DFT results

r²SCAN run on MnNb2Se4 (20-1) [C2/m, No. 12], Se termination above Se and Nb finished: E_surf = 0.30 J/m2
r²SCAN run on MnN (001) [Pmmn, No. 59], Mn termination above N finished: E_surf = 1.16 J/m2